compound & symmetry & case & functional & result \\
\hline
F$_{2}$O$_{2}$PTl & No. 63 & (010) surface & r²SCAN+rVV10 & ionisation energy 7.17 eV \\
Al$_{2}$Fe$_{5}$Ga & No. 139 & - & r²SCAN & formation enthalpy -0.11 eV per atom \\